Computed values

crystal  system  theory  d_Cl-Zr (new bond, product) [Å]
ZrF4(100) in the β phase  ligand transfer F* + SnCl4 → Cl* + SnFCl3, which hands Cl to a top Zr atom (originally bonded to 6 F), 1.54 nm^2 surface supercell  r2SCAN+rVV10  2.32